We ran RPBE on r²SCAN+rVV10 geometries on a shorted capacitor of polar (Pca21) ZrO2 (111) between Ru(0001) electrodes (6 cation planes thick, hcp Ru strained to fit the film, abrupt single-domain model, polarization counted from cubic fluorite, with 1 O added for each outermost cation at its top interface, polarized toward the top interface) (remark: not checked against measurements; includes any change in the interface's reconstruction) and found that its energy change from the stoichiometric interface (relative to O2 at 0 K, uncorrected) is -2.10 eV per O added.
When a shorted capacitor of polar (Pca21) Hf0.5Zr0.5O2 (001) between N-ended TiN(111) electrodes (8 cation planes thick, ordered alloy, rock-salt TiN strained to fit the film, abrupt single-domain model, polarization counted from cubic fluorite, with 1 O added for each outermost cation at its top interface, polarized away from the top interface) is calculated with PBEsol on r²SCAN+rVV10 geometries (remark: not checked against measurements; an electrode reconstructed; an electrode reconstructed in the reference capacitor; includes any change in the interface's reconstruction), the energy change from the stoichiometric interface (relative to O2 at 0 K, uncorrected) is -2.46 eV per O added.